Computed values

When Ta2WN3 (space group P-6) (on the lattice of Ta2NbN3) is calculated with r2SCAN, the product of resistivity and electron mean free path along the c direction is 18.29 10⁻¹⁶ Ω m².

When SrCd₄ (space group I4/mmm) is calculated with PBEsol, the product of resistivity and electron mean free path along the c direction is 12.66 10⁻¹⁶ Ω m².